Calculated properties

Crystal & System & Theory & Remark & Result \\
\hline
single-silanol-terminated (101) surface of α-cristobalite SiO$_2$ with a hydroxyl density of 4.9 nm⁻² & etch step (*O)2HfF2 + HCl(g) → (*O)HfClF2···*OH (HCl adding across the Hf-O back bond; once the site has reacted with 1 HF; Hf in place of the reacting Si atom; the site also has a dative bond to *OH), 1.63 nm² surface cell & transition-state theory on r²SCAN+rVV10 & this method missed its lab check on barriers & base-10 logarithm of the reaction rate in s⁻¹ per unoccupied site, starting from the gaseous reactant at 1 Torr and 600 °C 4.3; log10 of the rate constant in s⁻¹ for passage from the adsorbed state through the TS at 25 °C 10.3; log10 of the rate constant in s⁻¹ for passage from the adsorbed state through the TS at 250 °C 11.2; log10 of the rate constant in s⁻¹ for passage from the adsorbed state through the TS at 600 °C 11.7 \\
Si$_{0.5}$Ge$_{0.5}$(100)(2×1) with one F per dimer atom & etch step F2(g) → F (on a further Ge) + F (on its neighbour Si and the site's own Ge), with the surface's Si-Ge (the named bond) parted (the first reaction of F2 near the Ge-Si back bond of (*Si)2(*SiF)GeF), at a site where one Si atom starts bonded to Si at 2.35, Ge at 2.39, Ge at 2.40, Ge at 2.40 Å, 1.22 nm² cell & transition-state theory on r²SCAN+rVV10 & this method missed its lab check on barriers; another bond may react more easily; one random arrangement of the alloy & log10 of the rate per vacant site in s⁻¹ for barrier crossing from the gas phase, 1 Torr and 600 °C 4.4 \\
H-covered Si(001)-2×1, strained by −3.0% in its plane & reaction PH3(g) + H* → PH2* + H2(g) (exchange with a surface group; the two bonds swap partners) at a surface Si atom, 2.22 nm² surface cell & transition-state theory on ωB97M-V//r²SCAN+rVV10 & not checked against measurements & log₁₀ of the rate of crossing the barrier from the gas, per free site, in s⁻¹, at p = 1 Torr and T = 400 °C -14.5; log₁₀ of the rate of crossing the barrier from the gas, per free site, in s⁻¹, at p = 1 Torr and T = 600 °C -10.4; log₁₀ of the rate of crossing the barrier from the gas, per free site, in s⁻¹, at p = 1 Torr and T = 800 °C -7.9; log₁₀ of the rate of crossing the barrier from the gas, per free site, in s⁻¹, at p = 1 Torr and T = 1000 °C -6.1; common logarithm of the rate constant in s⁻¹ for the adsorbed reactant to cross the barrier at 400 °C -6.6 \\